First-principles data

Q: What does MACE-MPA-0 (machine-learned potential) give for Cd5Zn2Se3Te4 [R3m] (applied [1-100]–[11-20] shear of +3.38%)?
A: The elastic strain energy is 1.903 meV/atom and the shearing stress is 0.566 GPa.

Task: estimate the r2SCAN result for Ti4Al2CN [P-31m].
Answer: E_f -1.08 eV per atom

Task: estimate the LDA result for CsCl-type SrTe [Pm-3m] (2 GPa).
Answer: photon energy at which the absorption coefficient reaches 10 μm⁻¹ 1.511 eV, 589 nm reflectivity 30.24 %, RI at 589 nm 3.226, extinction coefficient at 589 nm 0.799, RI at 193 nm 1.567 and extinction coefficient at 193 nm 2.343
When SrTe (Fm-3m) at ambient pressure is measured, the refractive index is 2.408 (at 589 nm).

Q: What does PBEsol give for MnAg5 [Cmmm]?
A: The E_f is 0.14 eV per atom.

Task: estimate the PBEsol+U result for Na3Mn2BiO6 [C2/m] (at 10 GPa).
Answer: net magnetic moment μ 0.00 μB per atom

Q: What does PBEsol+DMFT give for Mg7MnO8 [P4/mmm] (-0.5% uniaxial deformation along [110])?
A: The calculated electronic band gap is 3.76 eV.

Q: What does r2SCAN give for CdHg4SeTe4 [Imm2] (-1% biaxial strain in the (001) plane)?
A: The length of lattice vector a is 4.547 Å, the b-axis length is 22.71 Å, the length of lattice vector c is 6.566 Å, the ρ_calc is 7.366 g/cm3, the average nearest-neighbor distance is 2.766 Å and the shortest Cd nearest-neighbour distance is 2.688 Å.

Task: estimate the HSE06 result for Pb3CdSeTe3 [Cm] (+1% biaxial strain in the (001) plane).
Answer: calculated direct band gap 1.278 eV

Q: What does PBEsol give for IrNi3Cu6Al2 [P3m1]?
A: The E_f is -0.12 eV per atom.

Q: What does HSE06 give for CsGeO6Cl [P312]?
A: The calculated electronic band gap is 4.20 eV.

Q: What does rSCAN give for YScO4 [Cm]?
A: The electron band mass is 1.58 m_0.

Task: estimate the PBEsol result for Cu2GaVS4 [I-4].
Answer: net magnetic moment μ 0.25 μB per atom

Q: What does B3LYP give for InN [F-43m] (5 GPa)?
A: The calculated electronic band gap is 0.94 eV.
When InN (zincblende, F-43m) at ambient pressure is measured, the band gap is 0.61 eV (direct).

Task: estimate the r2SCAN result for phi-AgIn2 [I4/mcm] (+0.75% uniaxial deformation along [001]).
Answer: density of states within about 0.2 eV of the Fermi energy 0.377 states/eV per atom

Task: estimate the r2SCAN result for Au2Al2S3Te [C2] (remark: doubtful: two programs disagree under PBEsol).
Answer: average volume per atom 23.3 Å³ per atom

Task: estimate the LDA result for LaAu4Ga3 [P4/mmm].
Answer: density of states within about 0.2 eV of the Fermi energy 0.488 states/eV per atom